With r2SCAN shifted to the HSE06 gap, we obtain for triclinic Zr₂ON₂ (P1, #1) a photon energy hν at the 1 per micron onset of direct absorption of 3.23 eV, a calculated offset of the absorption onset above the band gap of 0.49 eV, a photon energy hν at the 10 per micron onset of direct absorption of 3.86 eV, a direct absorption coefficient at 589 nm of 0.00 per μm and an ideal PCE at 0.5 μm absorber thickness (direct transitions only) of 2.9 %.
With r2SCAN, we obtain for rhombohedral RhLaAs₂ (R3̄m, #166) a wavelength of the reflectance dip of 390 nm and a reflectivity at the dip wavelength of 40 %.
Calculations on WNiPt3 (C2/c) with r2SCAN yield a net magnetic moment μ of 0.0 Bohr magnetons per atom.
With r2SCAN, we obtain for CaNi4Ga2 (P42/mnm) a Ni quadrupolar coupling magnitude of 5.51 MHz, a highest zero-field quadrupole resonance frequency of the Ni nuclei of 3.08 MHz, a Ga-site Vzz of 9.72 ×10²¹ V/m², a Ga quadrupolar asymmetry parameter ηQ of 0.20, a Ga quadrupolar coupling magnitude of 40.2 MHz and a highest zero-field quadrupole resonance frequency of the Ga nuclei of 20.2 MHz.
Calculations on monoclinic PtRh₃Zr₄ (Pm, #6) with r2SCAN yield an electronic density of states N(EF) with SO coupling of 0.75 per eV per atom and an E_coh with spin-orbit coupling of 6.35 eV atom⁻¹.
With r2SCAN shifted to the HSE06 gap, we obtain for orthorhombic Sr₃Li₄As₂P₂ (Immm, #71) a calculated offset of the absorption onset above the band gap of 1.14 eV, a photon energy hν at the 10 per micron onset of direct absorption of 3.02 eV, a direct absorption coefficient at 589 nm of 4.8 per μm and an ideal PCE at 0.5 μm absorber thickness (direct transitions only) of 8.9 %.
With r2SCAN, we obtain for Y2CTe (P63/mmc) a real permittivity ε′ at 633 nm of 12 and an imaginary dielectric function ε2(633 nm) of 8.1.
Calculations on Cs2CrPu2Se6 (C2/m) with r2SCAN+rVV10 yield a N(EF) of 0.62 per eV per atom.
With r2SCAN, we obtain for monoclinic SnRh₂Sb (P2₁/m, #11) a mean interband ε″ (800–2500 nm) of 20.
With r2SCAN, we obtain for tetragonal In₉Mg₂Sr (P4/mmm, #123) a mean Bader charge on strontium atoms of 1.26 e, a mean Bader charge on magnesium atoms of 1.46 e and a mean Bader charge on indium atoms of -0.46 e.
With r2SCAN, we obtain for hexagonal Sn₂NiTa₆ (P6̄2m, #189) a plasma frequency of 2.50 eV, a square root of the mean-square Fermi velocity of 3.00 ×10⁵ m/s, a figure of merit ρ0λ of 24.8 ×10⁻¹⁶ Ω m², a minimum plasma frequency of 1.96 eV, a maximum plasma energy ħω_p of 3.33 eV and a product of resistivity and electron mean free path along the most favourable axis of 13.6 ×10⁻¹⁶ Ω m².
Calculations on monoclinic ordered Sc₃GeTe₁.₅Se₀.₅ (C2/m, #12) with HSE06 yield a calculated bandgap of 0.0 eV.
With r2SCAN+U, we obtain for Fe(SO4)2 (P1) a compression modulus of 32 GPa.
With r2SCAN, we obtain for cubic TcSrO₃ a NN Tc–O separation of 1.98 angstrom and a NN Sr–O separation of 2.80 angstrom.
With r2SCAN, we obtain for LiIrIn2 (Fm-3m) a N(EF) of 0.35 per eV per atom.
With r2SCAN+rVV10, we obtain for trigonal PbAg₂Rb₃Cl₉ (P3̄m1, #164) a calculated bandgap of 0.0 eV.
Calculations on SrMg3In (P21/m) with r2SCAN yield a cell volume per atom of 29 Å³ per atom.
Calculations on hexagonal CuPt₃Sc₃Ge₂ (P6̄2m, #189) with r2SCAN yield a Ge 4s electron count per atom (filled states) of 1.4, a Ge 4s-band center vs. EF (occupied states) of -9.40 eV, a Ge 4p electron count per atom (filled states) of 3.2 and a Ge 4p-band center vs. EF (occupied states) of -3.36 eV.
With r2SCAN, we obtain for monoclinic AlPt₂Pd₈ (C2/m, #12) a Pd 4d PDOS at EF (states/eV/Pd atom) of 1.19, a Pt 5d PDOS at EF (states/eV/Pt atom) of 1.60 and an Al 3p PDOS at EF (states/eV/Al atom) of 0.15.
Calculations on hexagonal Ti₆Sb₂P (P6̄2m, #189) with r2SCAN yield a width of the photon-energy range with hyperbolic dispersion of 0.00 eV and a mean interband ε″ (800–2500 nm) of 39.
Calculations on tetragonal Bi₂La₂Ba₂P (I4/mmm, #139) with r2SCAN+rVV10 yield a Ba 5p electron count per atom (filled states) of 6.0, a Ba 5p-band center vs. EF (occupied states) of -14.85 eV, a La 5d electron count per atom (filled states) of 2.1, a La 4f electron count per atom (filled states) of 0.2, a La 4f-band center vs. EF (occupied states) of -1.97 eV and a Bi 6s electron count per atom (filled states) of 1.8.
With r2SCAN, we obtain for hexagonal In₃Au₂CuSc₃ (P6̄2m, #189) a N(EF) of 0.23 per eV per atom.
With r2SCAN, we obtain for rhombohedral bismuth orthoborate (R3m, #160) a r2SCAN Eg w/o SOC of 3.48 eV.
Calculations on Mn3Pt (P-4m2) with r2SCAN yield a maximum local spin magnetic moment μ_spin within a sphere of 3.86 μ_B. Measurements on Mn3Pt (phase not stated) find an ordered moment of 3 μB (for Mn, triangular structure, neutron diffraction).